Formula  Symmetry  Functional  Result
Cu₂MnSnSe₂S₂  C2  r2SCAN  electron density of states mass 0.15 m_e; effective density of conduction states at 300 K 1.5e+18 per cm³; distance to the next conduction band of its spin 1.16 eV; hole mass 1.1 m_e; hole density of states mass 1.7 m_e; effective density of valence states at 300 K 5.5e+19 per cm³
BiNbNiSe₃  P2₁/m  r2SCAN  mean Bader basin volume (Bi) 33.5 Å³; mean Bader basin volume (Ni) 12.4 Å³; mean Bader basin volume (Nb) 13.3 Å³; mean Bader basin volume (Se) 28.6 Å³
C2H8CuMoN2O4  P21/c  r2SCAN+rVV10  net magnetic moment 0.06 μB/atom
Na₂CuMnO₄  P2/m  HSE06  calculated least direct gap 1.98 eV
SrCuInP₂  C2/m  r2SCAN+SOC  valence spin splitting 0.00 meV; valence spin splitting coefficient α 0.00 eV Å; conduction spin splitting 0.00 meV; conduction spin splitting coefficient α 0.00 eV Å
NaPuW₂O₈  I4̄  r2SCAN+U  nearest neighbours (W–O) 1.79 Å; nearest neighbours (Pu–O) 2.44 Å; nearest neighbours (Na–O) 2.49 Å
Sr₂Au₃Sb  Fmmm  r2SCAN  mean Bader charge (Sr) 1.47 e; mean Bader charge (Au) -0.78 e; mean Bader charge (Sb) -0.59 e
LaCmS₃  Pnma  r2SCAN  calculated band gap with spin-orbit coupling 1.13 eV